At the RPBE level, Au/Ir(111) at +1% strain shows a mean d-band energy of -3.69 eV, a lowest energy of exchange with the subsurface layer of 1.53 eV and a dissolution potential of 1.60 V.
At the DFT code (PBE) level, Rh/Ir/Ru(0001) at −0.2% strain, 190 °C shows a mean d-band energy of -1.94 eV, a lowest energy of exchange with the subsurface layer of 0.09 eV, an energy change upon adsorption of CO of -1.97 eV and a C-O bond stretching frequency of CO in the on-top position of 2035 cm-1.
According to VASP (RPBE), −1% strained Rh(111) has a mean d-band energy of -1.80 eV, a lowest energy of exchange with the subsurface layer of 0.00 eV, an oxygen reduction overvoltage of 1.15 V and a HER overpotential of 0.15 V.
According to VASP (RPBE), +1% strained Pd(111) at 150 °C has a mean d-band energy of -1.44 eV, a lowest energy of exchange with the subsurface layer of 0.00 eV, a M–CO stretching frequency of atop CO of 443 cm-1 and a desorption temperature (T_d) of 501 K.